Calculated properties

[hybrid DFT (HSE06)] Pt6Cu5Sb (space group #71), (001) slab, 5.9 Å thick layer (remark: doubtful: it includes the strain energy of another functional's geometry): E_surf = 1.92 J/m²
[DFT (LDA)] YNi2Al2 (space group #139), (100) slab, 3.9 Å thick layer (remark: doubtful: it includes the strain energy of another functional's geometry): E_surf = 1.85 J/m²
[PET-MAD-S 1.6 (machine-learned potential)] PdGa3Sn (space group P21/m), (010) surface, 3.9 Å film: E_surf = 0.63 J/m²
[DFT-PBEsol] cadmium oxide (space group #225), (001) slab, 16.5 Å thick layer: E_surf = 0.68 J/m² [lab value: CdO (Fm-3m): mean surface energy = 0.5 J/m² (rough surface enthalpy from heat of dissolution of powder, heat of solution calorimetry)]
[DFT (r2SCAN)] B1 yttrium monosulfide, (001) slab, 10.9 Å thick layer: E_surf = 0.71 J/m²
[vdW-DF3-opt2] RhNiZn2 (space group #225), (110) slab, 6.2 Å thick layer: E_surf = 1.86 J/m²
[DFT (r2SCAN)] In5NP3As (space group #8), (010) slab, 4.0 Å thick layer: E_surf = 0.55 J/m²
[DFT-PBEsol] ZrB12 (space group Fm-3m), (001) surface, 11.0 Å film: E_surf = 3.98 J/m²